Computed values

TASK on r²SCAN geometries gives the P63mc phase of ZnO incorporating 2.6×10²¹ P atoms per cm³ in place of 6.25% of its Zn atoms (periodic array of neutral dopants, undoped r2SCAN lattice, site symmetry m, no SOC) (remark: the same calculation in HSE06 missed its lab check) a calculated doping-induced band gap change between the host-like band edges of 0.407 eV.
DFT-PBEsol gives the band of the bend of CH bonded to two C and Ru (the 7th highest in wavenumber of 8 such; one mode per cell) at the reacting site after the step Ru(chd)(CO)3 → Ru(chd)(CO)2* + CO (chd = 1,3-cyclohexadiene) on α-cristobalite SiO₂(101) surface with 4.9 single silanol groups per nm² (cell area 1.6 nm²) (remark: such values missed their lab check in r2SCAN+rVV10; the product may have lower forms) a harmonic frequency of 893 cm^-1.
LC-ωPBE-D3(BJ)/SMD//B3LYP-D4 predicts that the aqueous oxidation of the Si-H bond of Si(SiH3)(OH)2-H (a cluster model of silicon) by H2SO5 (3 further explicit waters, etchant at 1 mol/L, its parts already together, an alternative to the lowest path found, one-step oxidation) (remark: this method missed its lab check) has a maximum Gibbs energy rise from the reactants or any minimum to a later transition state at 25 °C of 146.7 kJ/mol.
PBEsol on HSE06 geometries gives La on Zr's site next to Nb on Zr's site in monoclinic ZrO2 (P21/c) (charge -1, spin 1/2, about C1 symmetry, nucleus: O with 1 Zr at 2.02 Å, 1 Nb at 2.03 Å and 1 La at 2.41 Å, 2.03 Å from the atom with the most spin) a ¹⁷O Fermi contact term of 4.64 MHz, an anisotropic part b of the ¹⁷O hyperfine interaction (A∥ = a_iso + 2b) of -3.29 MHz, an e²qQ/h for ¹⁷O of -1.62 MHz and an atomic spin population (Voronoi partitioning) of 0.036 electrons.
RPBE predicts that Cu(111)-supported Fe4 cluster (lowest total energy among the structures sampled, no cluster-surface reaction) (remark: the same calculation in r2SCAN+rVV10 missed its lab check) has a −E_form per atom of the adsorbed cluster, relative to isolated adatoms (positive = stable) of 0.72 eV, an E_detach (one atom to an isolated adatom) of 1.03 eV, a formation energy per atom with respect to bulk metal of 1.19 eV, an energy released per atom on forming the adsorbed cluster from free gas-phase atoms (positive if exothermic) of 3.08 eV and a fragmentation energy, N → 2 + 2 atoms, both fragments adsorbed of 1.64 eV.
RPBE ΔSCF on r²SCAN+rVV10 geometries gives an N atom (bonded to 2 H and C, and to Ir of the surface; donating 2 H bonds to O) of intact adsorbed MeNH2 on (2×2)-O_fcc/Ir(111) at θ_O = 0.25 (surface concentration Γ = 0.98 nm⁻²) (remark: its lab check passed, but had no case like this) an E_B(N 1s) (E_F = 0, calibrated to one experimental line) of 399.93 eV.
r²SCAN molecular dynamics predicts that one impact of a neutral 25 eV Ar atom on unsupported monolayer graphene (incidence ⊥ surface, two top-layer C atoms 0.76 and 0.86 Å off the incident axis, slab T = 0 K, depth from the top host atom (+ below, − above)) (remark: one trajectory, not a mean) has a distance between the projectile and the closest atom at time 1.2 fs of 3.41 Å, a distance between the projectile and the closest atom at time 7.1 fs of 2.78 Å, a distance between the projectile and the closest atom at time 13.1 fs of 2.19 Å, a distance between the projectile and the closest atom at time 20 fs of 1.75 Å, a distance between the projectile and the closest atom at time 23.6 fs of 1.71 Å and a distance between the projectile and the closest atom at time 46.2 fs of 2.63 Å.
r²SCAN with half a core hole gives an O atom (neighbours Ga at 1.86 Å (which has 3 O), In at 2.06 Å (5 O), In at 2.11 Å (5 O); 2.39 Å from the defect) at an O vacancy (charge 0; the missing O was bonded to 2 In and 1 Ga; nearest metals Ga at 1.6 Å, In at 1.9 Å, In at 2.6 Å, Ga at 3.1 Å and In at 3.6 Å) in amorphous In-Ga oxide (In:Ga = 2:1) (1 eV broadening, energy scale calibrated to ZnO's measured peak) (remark: not checked against measurements; a learned potential made the glass) an O K-edge XANES peak height (absolute cross section, peak 1 of 3) of 0.79 Mb, an O K-edge absorption cross section at the 2nd of 3 peaks of 1.05 Mb and a σ_abs at the 3rd of 3 O K-edge peaks of 0.40 Mb.